Computed values

In6SbP3As2 in P3m1, No. 156; PET-OMAD-S+D3(BJ) (machine-learned potential) (remark: doubtful: the cell and its end members may not have kept one structure); ΔE_mix vs. P3m1 In3P2As and P3m1 In3Sb2As 15.44 meV per atom